DFT (r2SCAN) run on VCr5Ge2 (P-4m2, #115) finished: imaginary dielectric function ε2 (interband only) at 3 eV = 21, imaginary dielectric function ε2 (interband only) at 5 eV = 8.8
DFT (r2SCAN) run on La2IrZn16 (R3m, #160) finished: imaginary dielectric function ε2 (interband only) at 3 eV = 12, imaginary dielectric function ε2 (interband only) at 5 eV = 7.6
DFT (r2SCAN) run on HfPdPt6 (P4/mmm) finished: imaginary dielectric function ε2 (interband only) at 0.5 eV = 98, imaginary dielectric function ε2 (interband only) at 0.75 eV = 93, imaginary dielectric function ε2 (interband only) at 1 eV = 43, imaginary dielectric function ε2 (interband only) at 1.25 eV = 27, imaginary dielectric function ε2 (interband only) at 1.5 eV = 23, imaginary dielectric function ε2 (interband only) at 2 eV = 24
DFT (r2SCAN) run on Th3P4-type Nd3S4 finished: imaginary dielectric function ε2 (interband only) at 0.5 eV = 12, imaginary dielectric function ε2 (interband only) at 0.75 eV = 3.0, imaginary dielectric function ε2 (interband only) at 1 eV = 4.9, imaginary dielectric function ε2 (interband only) at 1.25 eV = 9.3, imaginary dielectric function ε2 (interband only) at 1.5 eV = 2.3, imaginary dielectric function ε2 (interband only) at 2 eV = 3.2